First-principles data

Formula & Symmetry & Theory & Effective electron mass in the b direction [m_e] & Conduction-band effective mass at 15° from the a axis [m_e] \\
\hline
Ag2PuBr6 & P21/c & r2SCAN+rVV10 & 3.8 & 38 \\